DFT results

Q: What does r2SCAN+rVV10 give for hexagonal CoTiW2S6 (P-62m, No. 189)?
A: The crystallographic density Dx is 6.44 g cm⁻³, the signed distance to the hull of all other phases (positive above) is 167 meV atom⁻¹, the crystal binding energy relative to isolated atoms is 5.38 eV atom⁻¹ and the D(EF) is 0.27 per eV per atom.

Q: What does r²SCAN give for tetragonal CuInO (P4/nmm, No. 129)?
A: The crystallographic density Dx is 8.19 g cm⁻³, the signed distance to the hull of all other phases (positive above) is 260 meV atom⁻¹ and the crystal binding energy relative to isolated atoms is 3.83 eV atom⁻¹.

Task: estimate the r²SCAN result for tetragonal PaNiAg4 (P4/nmm, No. 129).
Answer: crystallographic density Dx 11.26 g cm⁻³, signed distance to the hull of all other phases (positive above) 119 meV atom⁻¹, crystal binding energy relative to isolated atoms 3.74 eV atom⁻¹ and D(EF) 0.51 per eV per atom

Task: estimate the r²SCAN result for monoclinic Y4GaN5 (P2_1/c, No. 14).
Answer: crystallographic density Dx 5.74 g cm⁻³, signed distance to the hull of all other phases (positive above) 101 meV atom⁻¹ and crystal binding energy relative to isolated atoms 5.92 eV atom⁻¹

Task: estimate the r²SCAN result for W2N3 (Cm).
Answer: crystallographic density Dx 12.52 g cm⁻³, signed distance to the hull of all other phases (positive above) -112 meV atom⁻¹, crystal binding energy relative to isolated atoms 6.62 eV atom⁻¹ and D(EF) 0.02 per eV per atom

Task: estimate the r2SCAN+rVV10 result for monoclinic YMoSbO7 (P2_1/m, No. 11).
Answer: crystallographic density Dx 4.34 g cm⁻³, signed distance to the hull of all other phases (positive above) 54 meV atom⁻¹ and crystal binding energy relative to isolated atoms 5.71 eV atom⁻¹

Q: What does r²SCAN give for cubic BaCr2S5 (Fd-3m, No. 227)?
A: The crystallographic density Dx is 3.32 g cm⁻³, the signed distance to the hull of all other phases (positive above) is 250 meV atom⁻¹, the crystal binding energy relative to isolated atoms is 4.01 eV atom⁻¹ and the D(EF) is 0.57 per eV per atom.

Q: What does r²SCAN give for orthorhombic Cu2Mg2O3 (Cmm2, No. 35)?
A: The crystallographic density Dx is 5.30 g cm⁻³, the signed distance to the hull of all other phases (positive above) is 37 meV atom⁻¹, the crystal binding energy relative to isolated atoms is 4.70 eV atom⁻¹ and the D(EF) is 0.09 per eV per atom.

Task: estimate the r²SCAN result for tetragonal Mg2Zr (I4/mmm, No. 139).
Answer: crystallographic density Dx 3.48 g cm⁻³ and D(EF) 0.354 per eV per atom

Q: What does r²SCAN give for orthorhombic La3Si3Sb (Cmcm, No. 63)?
A: The crystallographic density Dx is 5.45 g cm⁻³, the signed distance to the hull of all other phases (positive above) is 86 meV atom⁻¹, the crystal binding energy relative to isolated atoms is 4.95 eV atom⁻¹ and the D(EF) is 0.68 per eV per atom.

Task: estimate the r²SCAN result for tetragonal HfTiWAu (P4/nmm, No. 129).
Answer: crystallographic density Dx 14.29 g cm⁻³, crystal binding energy relative to isolated atoms 5.88 eV atom⁻¹ and D(EF) 0.732 per eV per atom

Task: estimate the r²SCAN result for hexagonal LuScO3 (P6_3cm, No. 185).
Answer: crystallographic density Dx 6.89 g cm⁻³, signed distance to the hull of all other phases (positive above) 45 meV atom⁻¹ and crystal binding energy relative to isolated atoms 7.19 eV atom⁻¹

Q: What does r2SCAN+rVV10 give for monoclinic Cd3TeO5 (P2_1, No. 4)?
A: The crystallographic density Dx is 7.29 g cm⁻³, the signed distance to the hull of all other phases (positive above) is 52 meV atom⁻¹ and the crystal binding energy relative to isolated atoms is 3.57 eV atom⁻¹.

Q: What does r²SCAN give for Y2PdO4 (Pbca) (no spin)?
A: The crystallographic density Dx is 6.30 g cm⁻³ and the crystal binding energy relative to isolated atoms is 6.31 eV atom⁻¹.

Q: What does r²SCAN give for hexagonal Ti3Mn3Ge2Si (P-62m, No. 189)?
A: The crystallographic density Dx is 5.99 g cm⁻³, the signed distance to the hull of all other phases (positive above) is -16 meV atom⁻¹, the crystal binding energy relative to isolated atoms is 4.64 eV atom⁻¹ and the D(EF) is 0.42 per eV per atom.

Task: estimate the r²SCAN result for orthorhombic MoAgSi2 (Pmmn, No. 59).
Answer: crystallographic density Dx 7.03 g cm⁻³, signed distance to the hull of all other phases (positive above) 255 meV atom⁻¹, crystal binding energy relative to isolated atoms 4.56 eV atom⁻¹ and D(EF) 0.33 per eV per atom

Task: estimate the r2SCAN+U result for orthorhombic Li2Mg2NiMnMo2O8 (C222, No. 21).
Answer: crystallographic density Dx 5.24 g cm⁻³

Task: estimate the r²SCAN result for HfNbMn2 (I4/mmm).
Answer: crystallographic density Dx 9.30 g cm⁻³, signed distance to the hull of all other phases (positive above) 125 meV atom⁻¹, crystal binding energy relative to isolated atoms 4.83 eV atom⁻¹ and D(EF) 0.50 per eV per atom

Task: estimate the r²SCAN result for rhombohedral Y2O3 (R-3c, No. 167).
Answer: crystallographic density Dx 5.15 g cm⁻³, signed distance to the hull of all other phases (positive above) 50 meV atom⁻¹ and crystal binding energy relative to isolated atoms 7.17 eV atom⁻¹
Experimentally, Y2O3 (Ia-3) has a cohesive energy of 6.92 eV per atom. Experimentally, Y2O3 (bcc, Ia-3) has a density of 5.03 g/cm³.

Task: estimate the r²SCAN result for rhombohedral MnFeO3 (R3, No. 146).
Answer: crystallographic density Dx 5.30 g cm⁻³, crystal binding energy relative to isolated atoms 5.13 eV atom⁻¹ and D(EF) 0.26 per eV per atom
Measurements on MnFeO3 (bixbyite, Ia-3) find a density of 4.945 g/cm³.

Q: What does r²SCAN give for tetragonal MgCo3Zn2 (P4/mmm, No. 123)?
A: The crystallographic density Dx is 6.93 g cm⁻³, the signed distance to the hull of all other phases (positive above) is 85 meV atom⁻¹, the crystal binding energy relative to isolated atoms is 3.14 eV atom⁻¹ and the D(EF) is 0.51 per eV per atom.

Task: estimate the r²SCAN result for orthorhombic CaNiAu5As3 (Cmc2_1, No. 36).
Answer: crystallographic density Dx 11.45 g cm⁻³, signed distance to the hull of all other phases (positive above) 165 meV atom⁻¹, crystal binding energy relative to isolated atoms 3.46 eV atom⁻¹ and D(EF) 0.33 per eV per atom

Task: estimate the r2SCAN+rVV10 result for Zn2CrS4 (Pnnm).
Answer: crystallographic density Dx 4.09 g cm⁻³, signed distance to the hull of all other phases (positive above) 116 meV atom⁻¹ and crystal binding energy relative to isolated atoms 3.61 eV atom⁻¹

Task: estimate the r2SCAN+rVV10 result for trigonal NiAuSn2Bi4 (P3m1, No. 156) (nonmagnetic calculation).
Answer: crystallographic density Dx 10.12 g cm⁻³, crystal binding energy relative to isolated atoms 3.29 eV atom⁻¹ and D(EF) 0.35 per eV per atom